- dissociation of Si2H6* into SiH3SiH2* and H* on the Si-terminated TiSi(210) surface (lattice parameters b < c < a): harmonic transition-state theory on rev-vdW-DF2 (remark: this method missed its lab check on barriers; an adsorbate has partly split; the barrier may be far too high, as the path may not begin at the reactant's lowest pose) log10(kf/s⁻¹) at 200 °C 9.0, log10(kf/s⁻¹) at 300 °C 9.9, log10(kf/s⁻¹) at 400 °C 10.5